Computed values

V2SiO5 [P-1, #2], neutral oxygen vacancy (Vac_O), under oxygen-rich conditions by r2SCAN -> ΔEf 5.4 eV
magnesium orthoborate [Pnnm, #58], neutral oxygen vacancy (V_O), under oxygen-rich conditions by r2SCAN -> ΔEf 7.0 eV
Tl2CdSnTe4 [I-42m, #121], neutral tellurium vacancy (V_Te), under tellurium-rich conditions by r²SCAN+rVV10 -> ΔEf 1.2 eV
LiNi3AlO5 [C2/m, #12], neutral oxygen vacancy (V_O), under oxygen-rich conditions by r²SCAN+U -> ΔEf 4.5 eV